Computed values

1. K4CdN2 in R-3m: DFT-HSE06 calculated band gap 1.12 eV
2. SiSe2 in I-42d: DFT-r2SCAN calculated band gap 2.85 eV [lab value: SiSe2 (phase not stated): band gap 2.4 eV]
3. B2PAs in P-4m2: DFT-HSE06 calculated band gap 1.79 eV
4. Mg2Cd2S3Se in P3m1: DFT (LDA) calculated band gap 1.15 eV
5. NaCu3O2 in P2: HISS calculated band gap 3.09 eV
6. Ga2Al3P3As2 in R3m, (0001)-plane biaxial strain: +1%, cell clamped out of plane: r²SCAN+rVV10 calculated band gap 1.57 eV
7. ScWN3 in P21/m: DFT-HSE06 calculated band gap 2.07 eV
8. KAgZn3S4 in Cm: GW (G0W0@PBE) calculated band gap 2.10 eV
9. TeSeO6 in R-3, +2.4% strain applied along the [0001] axis: DFT-HSE06 calculated band gap 2.36 eV
10. Ga4Al2Sb3As3 in P-4m2: GW (G0W0@r²SCAN) calculated band gap 1.08 eV
11. BN in F-43m: QSGW calculated band gap 6.75 eV [lab value: band gap 6.4 eV (cubic)]
12. Zr2HfNbSe8 in C2/m, +2% biaxial strain parallel to (100): rVV10 calculated band gap 0.00 eV
13. HfO2 in P4_2/nmc, +4.5% axial strain along [001] at fixed cross-section: DFT-HSE06 calculated band gap 6.44 eV [lab value: unstrained HfO2 (phase not stated): band gap 5.5 eV (approximate)]
14. As2SSe2 in R-3m, -0.75% biaxial strain parallel to (0001): HSE06+D3(BJ) calculated band gap 0.81 eV [lab value: unstrained As2SSe2 (amorphous): optical gap 1.62 eV (298 K, photon energy where absorption coefficient is about 8 cm-1, optical transmission)]
15. Mg2SiO4 in Cmc2_1: DFT-HSE06 calculated band gap 6.79 eV [lab value: Mg2SiO4 (forsterite, Pnma): band gap 7.8 eV]
16. omega-Nb in P6/mmm: HSEsol calculated band gap 0.00 eV [lab value: Nb (phase not stated): band gap 0 eV (a metal, no gap)]